Computed values

formula, case, theory, remark, ⁶⁹Ga Fermi-contact hyperfine constant [MHz], ⁶⁹Ga principal hyperfine coupling (smallest in magnitude) [MHz], principal ⁶⁹Ga hyperfine coupling constant of intermediate magnitude [MHz], ⁶⁹Ga hyperfine coupling Azz (largest-magnitude principal value) [MHz]
a-Ga-Zn-O (cation ratio Ga:Zn = 5:1), "Ga atom (neighbours O at 1.82, 1.82 and 1.90 Å; H at 1.98 Å; nearest metal Ga at 2.73 Å; 1.61 Å from the defect) at an O vacancy holding one H (charge 0; as H on metal; the missing O was bonded to 3 Ga and 1 Zn; nearest metals Ga at 1.6 Å, Ga at 1.9 Å, Ga at 2.3 Å, Zn at 2.7 Å and Ga at 3.4 Å)", HSE06 on r2SCAN geometries, not checked against measurements; a learned potential made the glass; this method's Ga and In couplings were 30 to 70% too small in two measured radicals; the isotropic part lacks core polarization; this form is never the stable one in HSE06, 506, 467, 474, 579